First-principles data

compound & system & theory & remark & binding energy before reaction (negative if bound) [eV] & E$_{rxn}$ (product vs. separated reactants) [eV] \\
\hline
otherwise H-terminated Si(001)-(2×1) with rebonded SB steps & reaction SiH4(g) → SiH3* + H* (dissociative adsorption) at two neighbouring rebonded atoms at a step's foot (bare Si and bare Si), 4.73 nm² surface cell & RPBE//r2SCAN+rVV10 & not checked against measurements & 0.11 & -2.10 \\